Simulation summary

Compound & Symmetry & Theory & Refractive index at 589 nm (across c) & Refractive index at 589 nm (along c) \\
\hline
Cd₂H₂Mg₂O₅ & P3̄m1, No. 164 & r2SCAN+rVV10 shifted to the HSE06 gap & 1.95 & 1.96 \\